Simulation summary

r²SCAN run on Ti-W-Au compound TiW₂Au (space group #129), (001) facet finished: surface energy = 1.59 J/m²
r²SCAN run on dysprosium beryllium aluminum arsenide Dy₄Be₃Al₃As₉ (space group #164), (10-10) facet finished: surface energy = 0.70 J/m²
r2SCAN+rVV10 run on Y5GaTe5 (space group C2/m), (101) surface finished: surface energy = 0.66 J/m²
r²SCAN run on magnesium zinc beryllium sulfide MgZn₂Be₃S₆ (space group #7), (010) facet finished: surface energy = 0.59 J/m²